First-principles data

| Formula | Space group | Case | Theory | Remark | Result |
|---|---|---|---|---|---|
| Mg8LaZn4 | C2/m | Al substituting for Mg (12-fold site), 1 in 16 | rev-vdW-DF2 | - | D(E) averaged from about 0.4 eV below to about 0.4 eV above EF 0.371 states/eV per atom |
| Hf₂MnCo₃ | P6₃/mmc | - | MS-B86bl | not the ground state | D(E) averaged from about 0.4 eV below to about 0.4 eV above EF 0.944 states/eV per atom; spin polarization around the Fermi energy -16.14 %; largest on-site spin moment 2.236 μ_B |
| Hf₃PTe₃ | P2₁/m | neutral Te self-interstitial (Teᵢ), 28-atom cell | r2SCAN | - | D(E) averaged from about 0.4 eV below to about 0.4 eV above EF 0.347 states/eV per atom |
| La₄Ni₃Bi₈ | P4̄m2 | substitutional Pb on the Bi site (Pb_Bi) (site 2 of 4), 1 in 16 | r2SCAN | - | D(E) averaged from about 0.4 eV below to about 0.4 eV above EF 0.647 states/eV per atom |
| SrPd2GaSi | P4/nmm | - | MS-PBEl | - | D(E) averaged from about 0.4 eV below to about 0.4 eV above EF 0.535 states/eV per atom |
| Sr₂Pt₄Ga₃Sb | P4̄m2 | - | r2SCAN | - | D(E) averaged from about 0.4 eV below to about 0.4 eV above EF 0.384 states/eV per atom |
| β-Mn-type Mo₃Al₂C | - | substitutional Mg on the Mo site (Mg_Mo), 1 in 12 | OFR2 | - | D(E) averaged from about 0.4 eV below to about 0.4 eV above EF 0.546 states/eV per atom |
| Sr₄Au₅Ge₃ | Cm | - | BEEF-vdW | - | D(E) averaged from about 0.4 eV below to about 0.4 eV above EF 0.331 states/eV per atom |
| Ta₃Pd₂ | I4/mmm | - | r2SCAN | - | D(E) averaged from about 0.4 eV below to about 0.4 eV above EF 0.694 states/eV per atom |
| six-layer hexagonal BaRuO₃ | - | substitutional Cl on the O site (Cl_O) (site 1 of 2), 1 in 18 | HSE03 | doubtful: the cell isn't fully relaxed | D(E) averaged from about 0.4 eV below to about 0.4 eV above EF 0.393 states/eV per atom |
| rock-salt InAs | Fm-3m | Al substituting for In, 1 in 16 | LDA | doubtful | D(E) averaged from about 0.4 eV below to about 0.4 eV above EF 0.546 states/eV per atom |
| ScNi₂Si | P6₃/mmc | - | AM05 | - | D(E) averaged from about 0.4 eV below to about 0.4 eV above EF 0.528 states/eV per atom |
| Nb₄Cr₄CN₃ | Amm2 | substitutional S on the N site (S_N) (site 2 of 2), 1 in 6 | LDA | - | D(E) averaged from about 0.4 eV below to about 0.4 eV above EF 0.461 states/eV per atom |
| UFe2CSi | Cmcm | Ge substituting for Si, 16.7% Ge | PBEsol+SOC | doubtful | D(E) averaged from about 0.4 eV below to about 0.4 eV above EF 1.355 states/eV per atom; net μ_spin per cell 0.614 μ_B; largest on-site spin moment 0.154 μ_B; magnitude of the largest atomic orbital magnetic moment 0.114 μ_B |
| Pt₉InSn₂ | P4/mmm | - | r2SCAN+D3(BJ)-ATM | - | D(E) averaged from about 0.4 eV below to about 0.4 eV above EF 0.438 states/eV per atom |
| MgLaPt₄Al₂ | R3̄m | neutral Pt self-interstitial (Ptᵢ), 32-atom cell | MS-B86bl | - | D(E) averaged from about 0.4 eV below to about 0.4 eV above EF 0.381 states/eV per atom |
| Ta₃Mo₈ | C2/m | substitutional Hf on the Ta site (Hf_Ta) (site 2 of 2), 1 in 9 | PBEsol | - | D(E) averaged from about 0.4 eV below to about 0.4 eV above EF 0.501 states/eV per atom |
| CaAg₂ZnF₈ | C2/m | - | PBEsol | - | D(E) averaged from about 0.4 eV below to about 0.4 eV above EF 0.405 states/eV per atom |
| SrRh₄Si₃ | P4/mmm | - | r2SCAN+rVV10+SOC | - | D(E) averaged from about 0.4 eV below to about 0.4 eV above EF 0.353 states/eV per atom |
| Sc2NbB6 | P6/mmm | neutral Nb-on-Sc antisite, 27-atom cell | r2SCAN | - | D(E) averaged from about 0.4 eV below to about 0.4 eV above EF 0.111 states/eV per atom |
| Ga3AlN2As2 | Pm | - | rMS-RPBEl | - | D(E) averaged from about 0.4 eV below to about 0.4 eV above EF 0.116 states/eV per atom |
| Ta₂Ge | I4/mcm | neutral N interstitial (Nᵢ), 24-atom cell | r2SCAN | - | D(E) averaged from about 0.4 eV below to about 0.4 eV above EF 0.524 states/eV per atom |
| L12 MnNi₃ | Pm3̄m | substitutional Ge on the Ni site (Ge_Ni), 1 in 24 | r2SCAN+rVV10 | - | D(E) averaged from about 0.4 eV below to about 0.4 eV above EF 0.600 states/eV per atom; spin polarization around the Fermi energy -24.72 %; largest on-site spin moment 3.616 μ_B |
| Sr₂Ag₄ZnAl₃ | P4̄m2 | - | vdW-DF2 | - | D(E) averaged from about 0.4 eV below to about 0.4 eV above EF 0.548 states/eV per atom |
| La₄O | Pm3̄m | substitutional F on the O site (F_O), 12.5% F | HSE06 | doubtful | D(E) averaged from about 0.4 eV below to about 0.4 eV above EF 0.873 states/eV per atom |
| WTlO₄ | Cmmm | - | PBEsol | - | D(E) averaged from about 0.4 eV below to about 0.4 eV above EF 0.297 states/eV per atom |
| IrNi3Si4 | R3 | Co substituting for Ni, 1 in 12 | HSE06 | - | D(E) averaged from about 0.4 eV below to about 0.4 eV above EF 0.186 states/eV per atom |
| CaBe2Ge2-type YIr₂Si₂ | - | neutral Ir on the Y site (Ir_Y), 30-atom cell | PBEsol | - | D(E) averaged from about 0.4 eV below to about 0.4 eV above EF 0.462 states/eV per atom |
| TaCoSi | Pnma | substitutional Ti on the Ta site (Ti_Ta), 1 in 8 | PBEsol | - | D(E) averaged from about 0.4 eV below to about 0.4 eV above EF 0.510 states/eV per atom |
| NbPd₂ | Immm | substitutional Zn on the Pd site (Zn_Pd), 1 in 18 | PBEsol | - | D(E) averaged from about 0.4 eV below to about 0.4 eV above EF 0.606 states/eV per atom |
| CaRuIrSi₂ | I4̄m2 | neutral Ca monovacancy (V_Ca), 25-atom cell | PBEsol | - | D(E) averaged from about 0.4 eV below to about 0.4 eV above EF 0.415 states/eV per atom |
| Co₂Ga₂Sn | P3̄m1 | neutral Co monovacancy (V_Co), 30-atom cell | HISS | - | D(E) averaged from about 0.4 eV below to about 0.4 eV above EF 0.388 states/eV per atom |